tetragonal Al₃Mo₂Sr₃ (space group P4/nmm, no. 129) was studied in DFT-r2SCAN, where its density equals 3.44 g/cm³, its energy above competing phases equals 255 meV/atom, its cohesive energy equals 3.41 eV/atom and its states at Fermi level equals 0.66 per eV per atom. Within r2SCAN+rVV10, rhombohedral Ga₂PtCoTe₆ (space group R3, no. 146) is found to have a density of 7.46 g/cm³, an energy above competing phases of 128 meV/atom, a cohesive energy of 3.45 eV/atom and a states at Fermi level of 0.36 per eV per atom. orthorhombic P₂O₂Te (space group Pna2₁, no. 33) was studied in r2SCAN+rVV10, where its density equals 3.62 g/cm³, its energy above competing phases equals 96 meV/atom and its cohesive energy equals 4.17 eV/atom. As measured, CoF3 (hexagonal, R-3c) has a density of 3.88 g/cm³. monoclinic CoF₃ (space group C2/m, no. 12) was studied in r2SCAN+U, where its density equals 3.79 g/cm³ and its energy above competing phases equals 7 meV/atom. orthorhombic Al₆Sr₂O₁₁ (space group Pnnm, no. 58) was studied in DFT-r2SCAN, where its density equals 3.79 g/cm³, its energy above competing phases equals -3 meV/atom and its cohesive energy equals 6.30 eV/atom. Within DFT-r2SCAN, WGaSi (space group P-1) (no spin) is found to have a density of 10.92 g/cm³, a cohesive energy of 5.29 eV/atom and a states at Fermi level of 0.332 per eV per atom. rhombohedral Bi₂SnHg (space group R-3m, no. 166) was studied in r2SCAN+rVV10, where its density equals 10.31 g/cm³, its energy above competing phases equals 100 meV/atom, its cohesive energy equals 2.23 eV/atom and its states at Fermi level equals 0.55 per eV per atom. Within r2SCAN+U+rVV10, monoclinic FeCoHoCl₇ (space group C2/m, no. 12) is found to have a density of 3.89 g/cm³ and an energy above competing phases of 9 meV/atom.